Formula; Space group; Theory; Remark; Total magnetic moment per atom [μ_B/atom]
Cu2CdSiSe2S2; C2; r2SCAN+rVV10; -; 0.00
ThB2O5; C2/c; r2SCAN0; -; 0.00
K2Si4O9; I-4; DFT-r2SCAN; -; 0.00
Y2HfS5; C2/m; DFT-HSE06; -; 0.00
ZnGa5HfN7; Cm; DFT-r2SCAN; -; 0.00
K8Sc9Zr18O18N18; P3m1; DFT-r2SCAN; -; 0.00
La3Ti20N30; P2/m; DFT-r2SCAN; -; 0.00
Al3WMo4O20; P-1; r2SCAN+U; the magnetic order is undecided; 0.00